formula  space group  functional  result
trigonal Be1 Mg2 P2  P3m1, No. 156  G0W0@r2SCAN  computed G0W0 band gap to which the spectrum is shifted 1.79 eV; computed fundamental band gap from G₀W₀ 1.79 eV
SrC3Br  P21/m  r²SCAN  net magnetic moment μ 0.00 μ_B/atom